- gaseous ZrF4(py), name: tetrafluoro(pyridine)zirconium: ωB97M-V//ωB97X-D3(BJ) C 2p share of the extra electron's orbital in the relaxed anion 72 %, N 2p share of the extra electron's orbital in the relaxed anion 20 %, Zr 4d share of the extra electron's orbital in the relaxed anion 4 %, root-mean-square radius of the extra electron's orbital in the relaxed anion 2.1 Å
- amorphous SiO2 surface bearing 4.1 OH groups per nm², acetic acid adsorbed, 1.45 nm² slab cell, gas phase at 10 Pa: transition-state theory on optB88-vdW//r²SCAN+rVV10 (remark: not checked against measurements; one patch of a glass that a learned potential made; the slab has a lower form) log10 of the equilibrium fractional coverage by the intact molecule, ignoring reactions (250 °C) -2.9
- 4H-SiC (P63mc), interstitial B, in its lowest form at each charge: DD-r²SCAN (remark: not checked against measurements) relaxation volume (charge +3, Fermi level at the valence band top) 1.5 Å³, relaxation volume (charge +3, Fermi level at the conduction band bottom) 3.0 Å³, slope of the formation energy with tensile biaxial strain in the (001) plane (charge +3, Fermi level at the valence band top) -150 meV/%, slope of the formation energy with tensile strain under uniaxial stress along [100] (charge +3, Fermi level at the valence band top) -60 meV/%
- the gas-phase dissociative ionization e⁻ + GaMe3(PH3) → GaMe3 + PH3⁺ + 2 e⁻: B2GP-PLYP-D3(BJ)//ωB97X-D3(BJ) (remark: not checked against measurements) thermochemical threshold energy at 0 K 10.03 eV
- the reaction Al(CH3CH(CH2)CH3)2* + RhCl(PF3)2* → Al(CH3CH(CH2)CH3)2Cl* + Rh(PF3)2* on Al/Rh-terminated RhAl(110): harmonic transition-state theory on rev-vdW-DF2 (remark: this method missed its lab check on barriers; no saddle, as the path falls straight to the products) log10 of the forward rate constant in s⁻¹ (200 °C, per site at unit coverages) 11.3, log10 of the forward rate constant in s⁻¹ (300 °C, per site at unit coverages) 11.6, log10 of the forward rate constant in s⁻¹ (400 °C, per site at unit coverages) 11.9
- zinc-blende AlAs (F-43m), F on As's site, charge +2, F relaxed off the site, no free-carrier scattering, 1e20 defects/cm³: r²SCAN + T-matrix and Boltzmann transport (remark: this method missed its lab check on dopants that give free carriers; the defect's scattering is probably a little low) mean phonon-defect scattering rate from the force-constant change alone (0.5 THz) 0.079 ns⁻¹, mean phonon-defect scattering rate from the force-constant change alone (1 THz) 1.6 ns⁻¹, mean phonon-defect scattering rate from the force-constant change alone (1.5 THz) 14 ns⁻¹, mean phonon-defect scattering rate from the force-constant change alone (2 THz) 120 ns⁻¹, mean phonon-defect scattering rate from the force-constant change alone (3 THz) 100 ns⁻¹, mean phonon-defect scattering rate from the force-constant change alone (4 THz) 110 ns⁻¹
- dissociation of adsorbed AlCl3 into adsorbed AlCl2 and Cl on the Al/Sc-terminated Al3Sc(111) surface: RPBE//rev-vdW-DF2 (remark: this method puts whole depositions too far uphill) reaction energy (each species adsorbed separately) -0.23 eV
- gas-phase cleavage of Si(SiH3)2⁺ into Si(SiH3) and SiH3 with charge retention on SiH3: ωB97M-V//ωB97X-D3(BJ) (remark: not checked against measurements) dissociation energy at 0 K 2.86 eV
- CCHCCHCO* → CHCCHC* + CO* on Co(0001): rev-vdW-DF2 (remark: not checked against measurements) reaction energy (each species adsorbed separately) -0.64 eV
- the gas-phase reaction GeMe3(NHEt) → GeMe3 + NHEt: PBE0-D3(BJ) (remark: not checked against measurements) bond dissociation enthalpy at 298 K 326.9 kJ/mol, reaction entropy at 298 K and 1 bar 175 J/(mol K)
- the reaction Al(CH3)2* + RuCl4* → Al(CH3)2Cl* + RuCl3* on Ru(0001): harmonic transition-state theory on optB88-vdW//rev-vdW-DF2 (remark: the same calculation in rev-vdW-DF2 missed its lab check on barriers; only an estimate, as no saddle converged) log10 of the forward rate constant in s⁻¹ (200 °C, per site at unit coverages) 7.7, log10 of the forward rate constant in s⁻¹ (300 °C, per site at unit coverages) 8.5, log10 of the forward rate constant in s⁻¹ (400 °C, per site at unit coverages) 9.1, log10 of the backward rate constant in s⁻¹ (300 °C, per site at unit coverages) 11.6
- Pb2ZrTiO6 (R3m), N_O center, Wyckoff 9b, neighbors Zr ×1, Ti ×1, Pb ×1, avg. distance 2.19 Å: r2SCAN distance from the N atom to its nearest neighbour, O (charge +5) 1.30 Å, displacement of the N atom from the lattice site (charge +5) 2.16 Å, distance from the N atom to its nearest neighbour, O (charge +4) 1.37 Å, displacement of the N atom from the lattice site (charge +4) 1.84 Å, distance from the N atom to its nearest neighbour, Ti (charge -1) 1.93 Å, displacement of the N atom from the lattice site (charge -1) 0.05 Å
- polar orthorhombic (Pca21) HfO2, (001) film at -2% biaxial strain, uniform polarization reversal through the tetragonal structure: LDA (remark: not checked against measurements) switching barrier 80.6 meV per formula unit, spontaneous polarization (half the charge switched along c) 62.2 μC/cm²
- gaseous ZnH(NH2), name: amidohydridozinc: ωB97M-V//ωB97X-D3(BJ) (remark: not checked against measurements) vertical ionization energy 9.25 eV, adiabatic ionization energy 8.95 eV
- V_O near the SiO2/GaN interface on the polar faces of GaN, 4.1 Å into amorphous SiO2 from interface 2 (N face, (000-1), of GaN), site bonded to 2 Si: r2SCAN (remark: one site in one model; the same calculation in HSE06 missed its lab check) effective correlation energy U (charge +1) -0.05 eV
- neutral Si atom interacting with a neutral Mn atom in vacuum, vs. Ecm, classical scattering on the repulsive part of V(r), lowest state found: scalar-relativistic r²SCAN (remark: not checked against measurements) momentum-transfer cross section (at 100 eV) 2.97 Å², momentum-transfer cross section (at 300 eV) 1.77 Å², momentum-transfer cross section (at 1000 eV) 0.833 Å², momentum-transfer cross section (at 3000 eV) 0.377 Å²
- amorphous Al2O3 with 7.2 F per nm², Cl atom (in BCl2; bonded to B; Cl-B 1.75 Å) of reacted BCl3 (split into BCl2 (on O) and Cl (on Al)), coverage 0.90 per nm²: r²SCAN+rVV10 (remark: one small patch, and a learned potential made the glass; the surface is metastable, as it has a lower form; other products may be lower) height above the adsorbate-free surface's top heavy atom 2.3 Å
- glassy InGaZnO4, reaction Ga-O + H2 → Ga-H + H-O of one molecule with one Ga-O bond, at one 2.11 Å bond picked as typical, with the attacked Ga bonded to 5 O, and the leaving O to 1 Zn, 2 In and 1 Ga at angles of 98°, 110° and 139° to the bond: PBE0-D3(BJ) on r²SCAN+rVV10 geometries (remark: barely checked against measurements; a learned potential made the glass; other bonds change too; probably about 0.2 eV too low, to judge by coupled cluster on molecules; the search is unsure in glasses with a metal; reducing the cations instead may be far more favourable) transition-state energy (relative to the free gas and the empty glass) 2.12 eV, activation barrier (from the molecule's lowest state beside the bond) 1.81 eV
- β-Si3N4 (P63/m), Ge on Si's site next to interstitial H, charge 0, spin 1/2, about Cs symmetry: PBEsol on HSE06 geometries (remark: this charge is never the stable one) net spin on all the Ge atoms 0.47 electrons, net spin on all the H atoms 0.00 electrons, net spin on all the N atoms 0.49 electrons, net spin on all the Si atoms 0.04 electrons
- orthorhombic Mo2NiB2, r2SCAN-relaxed structure, a < b < c: PBEsol product ρλ of resistivity and mean free path (constant mean free path, along a) 18.3 ×10⁻¹⁶ Ω m², product ρλ of resistivity and mean free path (constant mean free path, along b) 15.0 ×10⁻¹⁶ Ω m², product ρλ of resistivity and mean free path (constant mean free path, along c) 17.3 ×10⁻¹⁶ Ω m², product ρλ of resistivity and mean free path (constant mean free path, from the conductivity's mean over directions) 16.8 ×10⁻¹⁶ Ω m²
- the aqueous cleavage of the Si-As bond of Si(OH)3-AsH2 (a cluster model of arsenic-doped silicon) by F⁻, 3 further explicit waters, etchant at 1 mol/L, associative path: LC-ωPBE-D3(BJ)/SMD//B3LYP-D4 (remark: this method missed its lab check) Gibbs energy barrier at 25 °C (largest rise from the reactants or any minimum reached first) 48.2 kJ/mol, log10 of the Eyring rate per bond in s⁻¹ (25 °C, 1 mol/L of etchant) 4.3
- NH/TiN(111) (1 ML, bulk-continuation N sites), Hf atom (in Cl3Hf; bonded to 3 Cl, and to 3 N of the surface) of the adsorbed product of the step N-H* + HfCl4 → N-HfCl3* + HCl, θ = 1.08 nm⁻²: PBEsol ΔSCF on r²SCAN+rVV10 geometries (remark: not checked against measurements; an idealized termination; the product may have lower forms; less sure for a transition metal in a compound) core-level Hf 4f7/2 binding-energy shift (relative to Hf bonded to 4 Cl in gaseous HfCl4, after adding the adsorbate-free surface's work function) -5.53 eV
- amorphous In-Ga-Zn oxide (In:Ga:Zn = 3:2:1), O atom (neighbours Ga at 1.96 Å (which has 5 O), Ga at 1.97 Å (5 O), In at 2.21 Å (4 O), In at 2.28 Å (6 O); 3.82 Å from the defect) at an O vacancy holding one H (charge 0; as H on metal; the missing O was bonded to 1 In, 1 Ga and 1 Zn; nearest metals Ga at 1.9 Å, In at 2.0 Å, Zn at 2.3 Å, In at 2.8 Å and Ga at 3.0 Å): r2SCAN (remark: a learned potential made the glass; it may ionize in a larger cell; this form is never the stable one in HSE06) net s spin on the atom (in its PAW sphere) 0.007 electrons, net p spin on the atom (in its PAW sphere) 0.050 electrons
- gaseous Cu(PMe3), name: (trimethylphosphine)copper: ωB97M-V//ωB97X-D3(BJ) change in the cation's energy on relaxing from the neutral's geometry -0.11 eV
- gas-phase dissociative ionization e⁻ + Ta(OMe) → Ta⁺ + OCH3 + 2 e⁻: B2GP-PLYP-D3(BJ)//ωB97X-D3(BJ) (remark: not checked against measurements; spin-contaminated; an atom's spin-orbit lowering may be too small) thermochemical threshold energy at 0 K 11.98 eV
- Al6Re (Cmcm), Al–Re vacancy pair: r²SCAN + transition-state theory with r²SCAN vibrations (remark: this method missed its lab check on diffusion in compounds; a lower path may exist; may depend on the cell's size; uses lower magnetic states in which it wasn't relaxed) log10 of the defect's own diffusion coefficient in cm²/s at 300 °C (along c) -26.9
- C (Fd-3m), Mo on C's site, charge +1, 1 unpaired electron: r2SCAN (remark: rough, as its electronic state depends on the k-points) on-site force constant of Mo (softest direction) 33.3 eV/Å², on-site force constant of Mo (intermediate direction) 45.1 eV/Å², on-site force constant of Mo (stiffest direction) 46.1 eV/Å²
- aqueous-phase scission of the germanium–silicon bond in GeH(SiH3)2-SiH3 (a molecular model for SiGe) by the OH⁻ ion, microsolvated by 3 additional H2O, c(etchant) = 1 mol/L, direct path without an adduct: ωB97M-V/C-PCM//B3LYP-D4 (remark: this method missed its lab check) Gibbs energy of the reactant complex relative to the separated reactants (25 °C) 39.1 kJ/mol, Gibbs energy of the intermediate relative to the separated reactants (with the bond broken and a new group on the center, 25 °C) 108.8 kJ/mol, Gibbs energy of the second transition state relative to the separated reactants (H transfer, 25 °C) 122.9 kJ/mol, Gibbs energy of the product complex relative to the separated reactants (25 °C) 39.3 kJ/mol
- zinc-blende InAs (F-43m), P on As's site: r²SCAN+rVV10 Bader charge of the P atom (defect charge 0) -0.95 e
- C at the asymmetric 61.9° grain boundary (1 -5 5)/(-7 -1 1) (Σ17) in bcc Mo, lowest configuration found in the search, areal density 2.82 solute atoms/nm²: PBEsol + Landauer transport (remark: the same calculation in r2SCAN missed its lab check on pure metals' clean boundaries) specific resistance added to the clean boundary's 0.154 fΩ m², specific resistance 1.05 fΩ m², mean electron reflection probability (incident from the (1 -5 5) grain) 55.6 %, mean electron reflection probability (incident from the (-7 -1 1) grain) 57.8 %, Landauer conductance per area 0.5386 ×10¹⁵ S/m²
- gas-phase reaction Si(nPr)(OMe)3 → Si(nPr)(OMe)2 + OMe: r²SCAN-D4//PBE0-D3(BJ) (remark: not checked against measurements) bond dissociation enthalpy at 298 K 472.9 kJ/mol
- polar orthorhombic (Pca21) ZrO2 with Y on 6.25% of the cation sites and Nb on 6.25% of the cation sites, stress-free, one quasi-random Zr28Y2Nb2O64 cell, uniform polarization reversal with oxygen crossing the cation planes, through Pbcm: r²SCAN+rVV10 (remark: not checked against measurements) switching barrier 122.6 meV per formula unit, energy of the reversed state relative to the start, with the dopants left in place 0.6 meV per formula unit, spontaneous polarization (half the charge switched along c) 66.7 μC/cm²